We ran DFT-PBEsol on Cu$_{2}$CoSiTe$_{4}$ in I$\bar{4}$2m, tetragonal (remark: not the ground state) and found that its volume per atom is 24.7 Å^3/atom.

We ran r²SCAN-L on Nb$_{4}$Mo$_{3}$Ru in Pmmm, orthorhombic (+2% biaxial strain parallel to (001)) and found that its DOS within ~0.2 eV of E$_{F}$ is 0.623 states/eV per atom.

When SrCaAu$_{2}$Ga$_{2}$ in P$\bar{3}$m1, trigonal (-1% [0001] uniaxial strain) is calculated with DFT (LDA) (remark: doubtful: the k-mesh, or the interpolation on it, may be too coarse), the DOS within ~0.2 eV of E$_{F}$ is 0.573 states/eV per atom.

We ran DFT (r2SCAN) on CaAuAg$_{3}$ in I4mm, tetragonal (same cell size and shape as CaAuCd$_{3}$) and found that its computed band-gap energy is 0.00 eV.